First-principles data

Task: estimate the transition-state theory with Eckart tunneling on PBE0-D3(BJ)//ωB97X-D3(BJ) result for the gas-phase reaction SiBr(OH)3 + H2O → Si(OH)4 + HBr (remark: the same calculation in ωB97M-V missed its lab check on rates).
Answer: log10 rate constant (cm3 molecule-1 s-1, 100 °C, high-P limit) -21.2, log10 rate constant (cm3 molecule-1 s-1, 200 °C, high-P limit) -19.8, log10 rate constant (cm3 molecule-1 s-1, 300 °C, high-P limit) -18.8 and log10 rate constant (cm3 molecule-1 s-1, 400 °C, high-P limit) -18.0

Q: What does transition-state theory with Eckart tunneling on CCSD(T)//ωB97X-D3(BJ) give for the gas-phase oxidative addition RhCl(CO)2 + GeH4 → RhH(GeH3)Cl(CO)2 (remark: the same calculation in ωB97M-V missed its lab check on rates; in ωB97M-V at 300 °C it's limited by collisions, so only an upper bound; overstated, as the saddle lies below the reactants; may be far slower at low pressure; its basis overbinds saddles with such heavy atoms, so the barrier is probably too low)?
A: The log10 rate constant (cm3 molecule-1 s-1, 100 °C, high-P limit) is -9.5, the log10 rate constant (cm3 molecule-1 s-1, 200 °C, high-P limit) is -9.5, the log10 rate constant (cm3 molecule-1 s-1, 300 °C, high-P limit) is -9.4 and the log10 rate constant (cm3 molecule-1 s-1, 400 °C, high-P limit) is -9.4.

Task: estimate the transition-state theory with Eckart tunneling on r²SCAN-D4//ωB97X-D3(BJ) result for the gas-phase silylation Cu(acac)2 + SiH2Cl2 → Cu(SiHCl2)(acac) + Hacac (Hacac: acetylacetone (enol), acac: acetylacetonate) (remark: not checked against measurements).
Answer: log10 rate constant (cm3 molecule-1 s-1, 100 °C, high-P limit) -29.9, log10 rate constant (cm3 molecule-1 s-1, 200 °C, high-P limit) -26.7, log10 rate constant (cm3 molecule-1 s-1, 300 °C, high-P limit) -24.6 and log10 rate constant (cm3 molecule-1 s-1, 400 °C, high-P limit) -23.1

Q: What does transition-state theory with Eckart tunneling on ωB97M-V//ωB97X-D3(BJ) give for the gas-phase reaction HfCpCl3 + Si(OH)(OSiH3)3 → Hf(OH)Cl3 + Si(OSiH3)3(cyclo[CHCHCHCHCH]) (second reactant: a molecular model of a lone silanol; surface modeled: silica) (remark: not checked against measurements; another of the model's groups binds in the highest saddle, which may lie too low)?
A: The log10 rate constant (cm3 molecule-1 s-1, 100 °C, high-P limit) is -34.8, the log10 rate constant (cm3 molecule-1 s-1, 200 °C, high-P limit) is -31.4, the log10 rate constant (cm3 molecule-1 s-1, 300 °C, high-P limit) is -29.2 and the log10 rate constant (cm3 molecule-1 s-1, 400 °C, high-P limit) is -27.6.

Task: estimate the transition-state theory with Eckart tunneling on PBE0-D3(BJ)//ωB97X-D3(BJ) result for the gas-phase reaction GaFI2 + HI → GaI3 + HF (remark: the same calculation in ωB97M-V missed its lab check on rates; overstated, as the saddle lies below the reactants).
Answer: log10 rate constant (cm3 molecule-1 s-1, 100 °C, high-P limit) -11.2, log10 rate constant (cm3 molecule-1 s-1, 200 °C, high-P limit) -11.7, log10 rate constant (cm3 molecule-1 s-1, 300 °C, high-P limit) -12.0 and log10 rate constant (cm3 molecule-1 s-1, 400 °C, high-P limit) -12.2

Q: What does transition-state theory with Eckart tunneling on PW6B95-D3(BJ)//ωB97X-D3(BJ) give for the gas-phase abstraction pathway from ScCl3 + GeH3 to ScCl2 + GeH3Cl (remark: not checked against measurements; in ωB97M-V at 300 °C it's limited by the products' separation, so only an upper bound; overstated, as the saddle lies below the reactants)?
A: The log10 rate constant (cm3 molecule-1 s-1, 100 °C, high-P limit) is -22.2, the log10 rate constant (cm3 molecule-1 s-1, 200 °C, high-P limit) is -19.5, the log10 rate constant (cm3 molecule-1 s-1, 300 °C, high-P limit) is -17.8 and the log10 rate constant (cm3 molecule-1 s-1, 400 °C, high-P limit) is -16.6.

Task: estimate the transition-state theory with Eckart tunneling on PBE0-D3(BJ)//ωB97X-D3(BJ) result for the gas-phase protolysis Zn(C2H5)2 + H2O2 → Zn(C2H5)(OOH) + C2H6 (remark: the same calculation in ωB97M-V missed its lab check on rates).
Answer: log10 rate constant (cm3 molecule-1 s-1, 100 °C, high-P limit) -21.2, log10 rate constant (cm3 molecule-1 s-1, 200 °C, high-P limit) -19.8, log10 rate constant (cm3 molecule-1 s-1, 300 °C, high-P limit) -18.9 and log10 rate constant (cm3 molecule-1 s-1, 400 °C, high-P limit) -18.2

Task: estimate the transition-state theory with Eckart tunneling on PBE0-D3(BJ)//ωB97X-D3(BJ) result for the gas-phase oxidative addition Rh(EtCp)(CO) + H2O → RhH(EtCp)(OH)(CO) (remark: the same calculation in ωB97M-V missed its lab check on rates; may be far slower at low pressure).
Answer: log10 rate constant (cm3 molecule-1 s-1, 100 °C, high-P limit) -15.9, log10 rate constant (cm3 molecule-1 s-1, 200 °C, high-P limit) -15.6, log10 rate constant (cm3 molecule-1 s-1, 300 °C, high-P limit) -15.3 and log10 rate constant (cm3 molecule-1 s-1, 400 °C, high-P limit) -15.1

Task: estimate the transition-state theory with Eckart tunneling on CCSD(T)//ωB97X-D3(BJ) result for the gas-phase reaction RuOF4 + CH3OH → RuO(CH3O)F3 + HF (remark: the same calculation in ωB97M-V missed its lab check on rates; overstated, as the saddle lies below the reactants; its basis overbinds saddles with such heavy atoms, so the barrier is probably too low).
Answer: log10 rate constant (cm3 molecule-1 s-1, 100 °C, high-P limit) -12.1, log10 rate constant (cm3 molecule-1 s-1, 200 °C, high-P limit) -12.5, log10 rate constant (cm3 molecule-1 s-1, 300 °C, high-P limit) -12.7 and log10 rate constant (cm3 molecule-1 s-1, 400 °C, high-P limit) -12.9

Task: estimate the transition-state theory with Eckart tunneling on r²SCAN-D4//ωB97X-D3(BJ) result for the gas-phase protolysis TaH3Cp2 + CH3CH2OH → TaH3(CH3CH2O)Cp + CpH (remark: the same calculation in ωB97M-V missed its lab check on rates; part of the path wasn't followed, so the barrier may be higher).
Answer: log10 rate constant (cm3 molecule-1 s-1, 100 °C, high-P limit) -29.5, log10 rate constant (cm3 molecule-1 s-1, 200 °C, high-P limit) -26.3, log10 rate constant (cm3 molecule-1 s-1, 300 °C, high-P limit) -24.2 and log10 rate constant (cm3 molecule-1 s-1, 400 °C, high-P limit) -22.7

Task: estimate the transition-state theory with Eckart tunneling on CCSD(T)//ωB97X-D3(BJ) result for the gas-phase reaction Pt(CH3)2(CO)2 + CH3OH → Pt(CH3O)(CH3)(CO)2 + CH4 (remark: the same calculation in ωB97M-V missed its lab check on rates; its basis overbinds saddles with such heavy atoms, so the barrier is probably too low).
Answer: log10 rate constant (cm3 molecule-1 s-1, 100 °C, high-P limit) -37.5, log10 rate constant (cm3 molecule-1 s-1, 200 °C, high-P limit) -32.8, log10 rate constant (cm3 molecule-1 s-1, 300 °C, high-P limit) -29.6 and log10 rate constant (cm3 molecule-1 s-1, 400 °C, high-P limit) -27.3

Q: What does transition-state theory with Eckart tunneling on ωB97M-V//ωB97X-D3(BJ) give for the gas-phase protolysis In(CH3)3 + CH3CH2OH → In(CH3CH2O)(CH3)2 + CH4 (remark: this method missed its lab check on rates)?
A: The log10 rate constant (cm3 molecule-1 s-1, 100 °C, high-P limit) is -19.3, the log10 rate constant (cm3 molecule-1 s-1, 200 °C, high-P limit) is -18.5, the log10 rate constant (cm3 molecule-1 s-1, 300 °C, high-P limit) is -17.9 and the log10 rate constant (cm3 molecule-1 s-1, 400 °C, high-P limit) is -17.4.

Task: estimate the transition-state theory with Eckart tunneling on r²SCAN-D4//ωB97X-D3(BJ) result for the gas-phase reaction WO(CH3O)Cl3 + CH3OH → WO(CH3O)2Cl2 + HCl (remark: the same calculation in ωB97M-V missed its lab check on rates; overstated, as the saddle lies below the reactants).
Answer: log10 rate constant (cm3 molecule-1 s-1, 100 °C, high-P limit) -12.4, log10 rate constant (cm3 molecule-1 s-1, 200 °C, high-P limit) -12.9, log10 rate constant (cm3 molecule-1 s-1, 300 °C, high-P limit) -13.1 and log10 rate constant (cm3 molecule-1 s-1, 400 °C, high-P limit) -13.3

Task: estimate the transition-state theory with Eckart tunneling on PW6B95-D3(BJ)//ωB97X-D3(BJ) result for the O-atom transfer NiCl2(g) + N2O(g) → NiOCl2(g) + N2(g) (remark: the same calculation in ωB97M-V missed its lab check on rates; needs a change of spin, so may be far slower; a path in another spin may be far faster; a far lower saddle may exist).
Answer: log10 of the rate constant in cm³ molecule⁻¹ s⁻¹ (100 °C, quintet path, high-pressure limit) -48.9, log10 of the rate constant in cm³ molecule⁻¹ s⁻¹ (200 °C, quintet path, high-pressure limit) -40.8, log10 of the rate constant in cm³ molecule⁻¹ s⁻¹ (300 °C, quintet path, high-pressure limit) -35.5 and log10 of the rate constant in cm³ molecule⁻¹ s⁻¹ (400 °C, quintet path, high-pressure limit) -31.8

Task: estimate the transition-state theory with Eckart tunneling on ωB97M-V//ωB97X-D3(BJ) result for the gas-phase ligand exchange TiBr4 + GeH4 → TiHBr3 + GeH3Br (remark: not checked against measurements).
Answer: log10 rate constant (cm3 molecule-1 s-1, 100 °C, high-P limit) -32.1, log10 rate constant (cm3 molecule-1 s-1, 200 °C, high-P limit) -27.9, log10 rate constant (cm3 molecule-1 s-1, 300 °C, high-P limit) -25.2 and log10 rate constant (cm3 molecule-1 s-1, 400 °C, high-P limit) -23.3

Q: What does transition-state theory with Eckart tunneling on r²SCAN-D4//ωB97X-D3(BJ) give for the gas-phase ligand-exchange reaction Pt(CH3)2(CO)2 + AlH3 → PtH(CH3)(CO)2 + AlH2(CH3) (remark: not checked against measurements; a lower saddle may exist; overstated, as the saddle lies below the reactants)?
A: The log10 rate constant (cm3 molecule-1 s-1, 100 °C, high-P limit) is -9.8, the log10 rate constant (cm3 molecule-1 s-1, 200 °C, high-P limit) is -10.6, the log10 rate constant (cm3 molecule-1 s-1, 300 °C, high-P limit) is -11.1 and the log10 rate constant (cm3 molecule-1 s-1, 400 °C, high-P limit) is -11.4.

Q: What does transition-state theory with Eckart tunneling on ωB97M-V//ωB97X-D3(BJ) give for the gas-phase abstraction SiH(N(CH3)2)3 + NH2 → Si(N(CH3)2)3 + NH3?
A: The log10 rate constant (cm3 molecule-1 s-1, 100 °C, high-P limit) is -14.7, the log10 rate constant (cm3 molecule-1 s-1, 200 °C, high-P limit) is -14.3, the log10 rate constant (cm3 molecule-1 s-1, 300 °C, high-P limit) is -13.9 and the log10 rate constant (cm3 molecule-1 s-1, 400 °C, high-P limit) is -13.7.

Task: estimate the transition-state theory with Eckart tunneling on CCSD(T)//ωB97X-D3(BJ) result for the gas-phase reaction Ru(NH2)2F3 + NH3 → Ru(NH2)3F2 + HF (remark: the same calculation in ωB97M-V missed its lab check on rates; its basis overbinds saddles with such heavy atoms, so the barrier is probably too low).
Answer: log10 rate constant (cm3 molecule-1 s-1, 100 °C, high-P limit) -14.3, log10 rate constant (cm3 molecule-1 s-1, 200 °C, high-P limit) -14.1, log10 rate constant (cm3 molecule-1 s-1, 300 °C, high-P limit) -14.0 and log10 rate constant (cm3 molecule-1 s-1, 400 °C, high-P limit) -13.8

Q: What does transition-state theory with Eckart tunneling on PBE0-D3(BJ)//ωB97X-D3(BJ) give for the gas-phase protolysis Ru(CH3)Cp(CO)2 + HBr → RuCpBr(CO)2 + CH4 (remark: the same calculation in ωB97M-V missed its lab check on rates)?
A: The log10 rate constant (cm3 molecule-1 s-1, 100 °C, high-P limit) is -21.8, the log10 rate constant (cm3 molecule-1 s-1, 200 °C, high-P limit) is -20.1, the log10 rate constant (cm3 molecule-1 s-1, 300 °C, high-P limit) is -18.9 and the log10 rate constant (cm3 molecule-1 s-1, 400 °C, high-P limit) is -18.1.

Task: estimate the transition-state theory with Eckart tunneling on CCSD(T)//ωB97X-D3(BJ) result for the gas-phase protolysis HfCl4 + PH3 → Hf(PH2)Cl3 + HCl (remark: the same calculation in ωB97M-V missed its lab check on rates; its basis overbinds saddles with such heavy atoms, so the barrier is probably too low).
Answer: log10 rate constant (cm3 molecule-1 s-1, 100 °C, high-P limit) -34.1, log10 rate constant (cm3 molecule-1 s-1, 200 °C, high-P limit) -29.5, log10 rate constant (cm3 molecule-1 s-1, 300 °C, high-P limit) -26.5 and log10 rate constant (cm3 molecule-1 s-1, 400 °C, high-P limit) -24.3

Task: estimate the transition-state theory with Eckart tunneling on PBE0-D3(BJ)//ωB97X-D3(BJ) result for the gas-phase abstraction Ti(CH3)Cl3 + CH3 → Ti(CH2)Cl3 + CH4 (remark: not checked against measurements).
Answer: log10 rate constant (cm3 molecule-1 s-1, 100 °C, high-P limit) -15.1, log10 rate constant (cm3 molecule-1 s-1, 200 °C, high-P limit) -14.7, log10 rate constant (cm3 molecule-1 s-1, 300 °C, high-P limit) -14.5 and log10 rate constant (cm3 molecule-1 s-1, 400 °C, high-P limit) -14.2

Q: What does transition-state theory with Eckart tunneling on ωB97M-V//ωB97X-D3(BJ) give for the gas-phase insertion pathway from SiHCl3 + SiHCl to SiHCl2SiHCl2 (remark: this method missed its lab check on rates; may be far slower at low pressure)?
A: The log10 rate constant (cm3 molecule-1 s-1, 100 °C, high-P limit) is -16.4, the log10 rate constant (cm3 molecule-1 s-1, 200 °C, high-P limit) is -16.0, the log10 rate constant (cm3 molecule-1 s-1, 300 °C, high-P limit) is -15.7 and the log10 rate constant (cm3 molecule-1 s-1, 400 °C, high-P limit) is -15.4.

Task: estimate the transition-state theory with Eckart tunneling on CCSD(T)//ωB97X-D3(BJ) result for the gas-phase reaction GeH2I2 + HI → GeHI3 + H2 (remark: the same calculation in ωB97M-V missed its lab check on rates; its basis overbinds saddles with such heavy atoms, so the barrier is probably too low).
Answer: log10 rate constant (cm3 molecule-1 s-1, 100 °C, high-P limit) -36.8, log10 rate constant (cm3 molecule-1 s-1, 200 °C, high-P limit) -31.7, log10 rate constant (cm3 molecule-1 s-1, 300 °C, high-P limit) -28.4 and log10 rate constant (cm3 molecule-1 s-1, 400 °C, high-P limit) -26.1

Task: estimate the transition-state theory with Eckart tunneling on PBE0-D3(BJ)//ωB97X-D3(BJ) result for the gas-phase reaction TaBr2Cl3 + HCl → TaBrCl4 + HBr (remark: the same calculation in ωB97M-V missed its lab check on rates).
Answer: log10 rate constant (cm3 molecule-1 s-1, 100 °C, high-P limit) -14.8, log10 rate constant (cm3 molecule-1 s-1, 200 °C, high-P limit) -14.5, log10 rate constant (cm3 molecule-1 s-1, 300 °C, high-P limit) -14.3 and log10 rate constant (cm3 molecule-1 s-1, 400 °C, high-P limit) -14.1